With GGA-PBEsol, we obtain for the (11-20) surface of Ta2NbCN2 (P3m1) (4.4 Å film) a surface energy γ of 3.27 J m⁻².
Calculations on the Ba₂ZnBi₂ (100) surface (Cmc2₁, orthorhombic) (9.7 Å film) with r²SCAN (remark: doubtful: it includes the strain energy of another functional's geometry) yield a surface energy γ of 0.59 J m⁻².
With GGA-PBEsol, we obtain for the nickel(II) tungstate (010) surface (P2₁/c, monoclinic) (4.7 Å film) a surface energy γ of 0.64 J m⁻².
Calculations on the (100) surface of CaTiN2 (Pmmn) (5.4 Å film) with HSE yield a surface energy γ of 1.40 J m⁻².
Calculations on the (11-20) surface of LaHg2 (P6/mmm) (10.0 Å film) with rev-vdW-DF2 (remark: doubtful: it includes the strain energy of another functional's geometry) yield a surface energy γ of 0.96 J m⁻².
Calculations on the Pt₄Ni₅ (110) surface (C2/m, monoclinic) (10.0 Å film) with SevenNet-l3i5 (machine-learned potential) yield a surface energy γ of 2.15 J m⁻².
Calculations on the InGaAl₂N₄ (010) surface (C2/m, monoclinic) (4.5 Å film) with r²SCAN+D4 yield a surface energy γ of 2.88 J m⁻².
Calculations on the (110) surface of Ge2C (I41/amd) (3.7 Å film) with MACE-MPA-0 (machine-learned potential) yield a surface energy γ of 1.34 J m⁻².